First-principles data

When a zinc dopant on an aluminum site (ZnAl) in 2H-AlN (charge 0, spin 1/2, about C3v symmetry, nucleus: N with 3 Al at 1.85 to 1.89 Å and 1 Zn at 1.97 Å, 3.3 Å from the atom with the most spin, mean of 3 alike) is calculated with r²SCAN on HSE06 geometries (remark: in a test radical the isotropic part was over 25% off the all-electron value), the isotropic ¹⁴N hyperfine coupling a is 3.08 MHz and the axial ¹⁴N hyperfine coupling b (A∥ = a + 2b) is 3.11 MHz.
We ran r²SCAN on HSE06 geometries on a rhodium dopant on a gallium site (RhGa) in wurtzite GaN (charge 0, spin 1, about C3v symmetry, nucleus: N with 3 Ga at 1.96 Å and 1 Rh at 1.99 Å, 1.99 Å from the atom with the most spin) (remark: in a test radical the isotropic part was over 25% off the all-electron value) and found that its isotropic ¹⁴N hyperfine coupling a is -0.13 MHz and its axial ¹⁴N hyperfine coupling b (A∥ = a + 2b) is -1.32 MHz.
When gaseous SbF5 (name: antimony pentafluoride) is calculated with binary-encounter-Bethe (BEB) theory on G0W0 levels//ωB97X-D3(BJ) (remark: not checked against measurements), the total electron-impact ionization cross section at 500 eV is 5.34 Å² and the total electron-impact ionization cross section at 1000 eV is 3.41 Å².
When chlorine in an interstitial position (Clᵢ) in IrO₂ in #136 (lowest-energy site, Cl kicks out O and occupies its site, Cl coordinated by 3 Ir and 2 O, host O displaced off-lattice) is calculated with DFT (r2SCAN), the shortest Cl-Ir distance is 2.16 Å, the shortest Cl-O distance is 2.69 Å and the distance of Cl from the nearest ideal O site (a vacated one) is 0.01 Å.
When the reaction PH3(g) + Cl* → PH2* + HCl(g) (exchange with a surface group; the molecule's H atom bonds to the surface group's Cl atom, and the rest of the molecule stays on the surface) at a surface Ga atom on otherwise clean GaAs(110) surface (H on an adjacent As, 1.35 nm² surface cell) is calculated with ωB97M-V//r²SCAN+rVV10 (remark: not checked against measurements; a lower path may exist; the barrier may be largely the molecule's release from another site), the activation barrier (from the adsorbed state) is 1.87 eV, the transition-state energy (relative to the separated reactants) is 0.85 eV, the reverse barrier (from the adsorbed products) is 0.06 eV and the overall barrier (largest rise from any state to a later one, desorption included) is 2.12 eV.
When an ordered monolayer of the thiol C12H10S (R-SH → RS* + ½ H2, R = biphenyl-4-yl) on bare (110) surface of RuAl (packing density 3.99 molecules/nm², 2 per supercell) is calculated with rev-vdW-DF2 (remark: this kind of calculation missed its lab check; r2SCAN+rVV10's magnetism here may be an artefact; such changes were mostly too negative), the change in work function on coating is -1.24 eV.
When interstitial F at the asymmetric 52.2° grain boundary (3 -4 0)/(2 -11 10) (Σ75) in bcc Mo (site ranked 117 of 129 from the most stable by a learned potential, 0.67 solute atoms per nm²) is calculated with DFT (r2SCAN) (remark: not checked against measurements), the segregation energy from its most stable site in bulk Mo (negative if bound) is -0.27 eV.
We ran ωB97X-D3(BJ) on the reactant-complex minimum on the gas-phase potential energy surface for the protolysis InF₃ + (CH₃)₂NNH₂ → In(CH₃N(CH₃)NH)F₂ + HF (singlet spin state) and found that its entropy at 298 K and 1 bar relative to the separated reactants is -162.4 J/(mol K) and its total Hirshfeld charge on the first reactant's atoms is -0.34 e.
We ran RPBE//rev-vdW-DF2 on the elementary step HCO* + * → CH* + O* on Rh(100) and found that its activation barrier from the adsorbed reactant is 1.06 eV.
We ran RPBE//rev-vdW-DF2 on the reaction Ru(CH2CHCHCH2)(PhEt)* → Ru(PhEt)* + CH2CHCHCH2* on Ru(10-11) (PhEt: ethylbenzene) (remark: an adsorbate's ring lies on the surface, and has nearly left its metal) and found that its activation barrier from the adsorbed reactant is 0.12 eV.
When an Al atom (bonded to 5 O at 1.76 to 1.95 Å; 2.2 Å from the defect's centre; 0.9 Å into the amorphous Al2O3 from the interface) at an O vacancy with added H (charge +3; 1.2 Å into the amorphous HfO2 from the interface) in a stack of amorphous HfO₂/amorphous Al₂O₃ heterostructure is calculated with r²SCAN ΔSCF on HSE06 geometries (remark: atoms' shifts narrowly missed their lab check; one small model of the interface; includes a wider rearrangement of the stack; atoms move off their sites; the passivant doesn't stay bonded at the defect; the frozen core made Al's shifts 12% off in test molecules), the core-level Al 2p binding-energy shift (relative to the mean line inside the amorphous Al2O3 without the defect) is 0.43 eV.
We ran LAK on r²SCAN geometries on an O atom (bonded to 3 In and 1 Zn; to 2 In and 1 Zn without the defect; 2.60 Å from the defect) at an O vacancy holding one H (charge +1; as H on metal; the missing O was bonded to 3 In and 1 Zn; nearest metals Zn at 2.0 Å, In at 2.1 Å, In at 2.2 Å, In at 2.8 Å and In at 3.5 Å) in amorphous InZnO_x (In/Zn = 2/1) (remark: such values missed their lab check; a learned potential made the glass) and found that its quadrupole coupling C_Q of ¹⁷O is 3.03 MHz.
When a Ta atom (in C12H29N3Ta; bonded to 3 N, and to 2 O of the surface) of the adsorbed product of the step O-H* + Ta(NtBu)(NEt2)3 → O-Ta(NtBu)(NEt2)2* + HNEt2 on hydroxylated hexagonal La2O3(0001), with 10.0 OH per nm² (coverage 0.83 per nm²) is calculated with HSE06 ΔSCF on r²SCAN+rVV10 geometries (remark: not checked against measurements; one of several forms of this termination; the surface is metastable, as it has a lower form; the product may have lower forms; a little less sure, as it converged slowly; less sure for a transition metal in a compound), the core-level Ta 4f7/2 binding-energy shift (relative to Ta bonded to 4 N in gaseous Ta(NtBu)(NEt2)3) is -1.06 eV.
When Hf₀.₅Zr₀.₅O₂ with the monoclinic P21/c structure, Tb acceptors on 6.25% of the cation sublattice, O-site vacancies (1.56%) providing charge compensation (zero external stress, random alloy modelled by one Hf₁₅Zr₁₅Tb₂O₆₃ SQS) is calculated with DFT (PBEsol) (remark: not checked against measurements), the shortest edge of the pseudocubic cell is 5.150 Å, the middle edge of the pseudocubic cell is 5.202 Å and the longest edge of the pseudocubic cell is 5.313 Å.
When a C atom (in C6H16HfN2; bonded to 3 H and N; one of 2 alike) of the adsorbed product of the step O-H* + O-Hf(NEtMe)3* → (O)2Hf(NEtMe)2* + HNEtMe (earlier: Hf(NEtMe)4 binds at O-H and loses NEtMe as HNEtMe) on α-cristobalite SiO2(101) with 4.9 single silanols per nm² (coverage 0.61 per nm²) is calculated with PBEsol ΔSCF on r²SCAN+rVV10 geometries (remark: not checked against measurements; the product may have lower forms), the core-level C 1s binding-energy shift (relative to C bonded to 3 H and N in gaseous Hf(NEtMe)4, a mean over 4 such atoms) is 0.42 eV.
When rock salt Al0.75Sc0.25N with Zn on 4.17% of the cation sites and Hf on 4.17% of the cation sites (stress-free, one quasi-random Al32Sc12Hf2Zn2N48 cell) is calculated with HSE06 on r²SCAN+rVV10 geometries (remark: the same calculation in r2SCAN+rVV10 missed its lab check), the energy relative to the wurtzite phase is 153.9 meV per formula unit.
We ran harmonic transition-state theory on optB88-vdW//rev-vdW-DF2 on the cleavage of adsorbed SiH₄ to adsorbed SiH₃ plus adsorbed H on Ru/Si-terminated CsCl-type RuSi(110) precovered to 3.1 PF₃ per nm² (0.97 nm² of surface per periodic cell) (remark: the same calculation in rev-vdW-DF2 missed its lab check on clean surfaces' barriers) and found that its log10 of the forward rate constant in s⁻¹ (200 °C) is 10.5, its log10 of the forward rate constant in s⁻¹ (300 °C) is 11.0, its log10 of the forward rate constant in s⁻¹ (400 °C) is 11.3, its log10 of the backward rate constant in s⁻¹ (300 °C, per site at unit coverages) is 9.1 and its log10 of the reaction probability per collision from the gas (300 °C, if the layer doesn't block it) is 0.0.
We ran B3LYP-D4/C-PCM on the third transition state in the aqueous cleavage of the Si-Si bond of SiH2(NH2)-SiH3 (a cluster model of silicon-rich nitride) by OH⁻ (3 further explicit waters, etchant at 1 mol/L, associative path; at this point: H transfer) and found that its Si-Si distance (bond to the leaving group) is 4.053 Å and its magnitude of the imaginary frequency is 1079 cm-1.
When an In atom (bonded to 4 O; to 6 O without the defect; 2.69 Å from the defect) at an O vacancy (charge 0; the missing O was bonded to 2 In, 1 Ga and 1 Zn; nearest metals In at 1.7 Å, Ga at 1.8 Å, In at 2.7 Å, Zn at 2.7 Å and Ga at 3.6 Å) in amorphous In-Ga-Zn oxide (In:Ga:Zn = 3:1:2) is calculated with DFT (r2SCAN) (remark: not checked against measurements; a learned potential made the glass; with the core hole its sign may differ), the initial-state In 1s binding-energy shift (relative to its element's mean in the defect-free film) is -0.02 eV and the initial-state In 1s binding-energy shift (relative to the same atom without the defect) is -0.02 eV.
When a top Ag atom (originally bonded to 4 Cl) carrying 1 TMEDA (TMEDA = tetramethylethylenediamine) on AgCl(100) (simulation cell with a 1.81 nm² cross-section parallel to the surface) is calculated with r²SCAN+rVV10 (remark: the whole slab distorted, so it may not be the real surface), the Bader charge of the Ag atom is 0.59 e, the total Bader charge of the ligands is 0.22 e, the outward displacement of the Ag atom is 0.49 Å, the length of the Ag atom's shortest bond to the surface is 2.58 Å and the number of the Ag atom's remaining bonds to the surface is 2.
When the second transition state in the aqueous cleavage of the Si-Si bond of Si(SiH3)2F-SiH3 (a cluster model of silicon) by OH⁻ with N(CH3)4⁺ (3 further explicit waters, etchant at 1 mol/L, its parts already together, associative path; at this point: Si-Si breaks and H transfer) is calculated with B3LYP-D4/C-PCM, the Si-Si distance (bond to the leaving group) is 3.712 Å and the magnitude of the imaginary frequency is 52 cm-1.
We ran r²SCAN on r²SCAN+rVV10 geometries on a surface Hf atom (bonded to 5 O and F, and to F of the adsorbate; 3.3 Å below the adsorbate-free surface's top heavy atom) beside intact adsorbed MoF6 on F-terminated amorphous HfO₂ (6.7 F nm⁻²) (at a coverage of 0.84/nm²) (remark: one small patch, and a learned potential made the glass; the surface is metastable, as it has a lower form; a bond of the surface opens) and found that its Bader charge of Hf (ground state) is 2.67 e and its Bader charge of Hf (with the core hole, counting its charge) is 2.84 e.
We ran hybrid DFT (HSE06) on a vacancy–fluorine defect pair (V_Ge–Fᵢ) in diamond-cubic Ge in #227 (minimum-energy configuration at every charge state) (remark: the spin is unsure; it may have changed its form) and found that its change in formation energy at -2% biaxial strain in the (001) plane in the most favourable orientation (charge -1, Fermi level at the valence band top) is -264 meV and its change in formation energy at +2% biaxial strain in the (001) plane in the most favourable orientation (charge -1, Fermi level at the valence band top) is -255 meV.
We ran r²SCAN+rVV10 on ZrO₂ with the monoclinic P21/c structure and dual cation substitution by La (6.25%) and Nb (6.25%) (lattice-matched to the polar phase's (001) plane under 0% biaxial strain, own minimum-energy orientation, cation disorder from a single Zr₂₈La₂Nb₂O₆₄ SQS) (remark: not checked against measurements) and found that its energy relative to the polar Pca21 film is -11.4 meV per formula unit.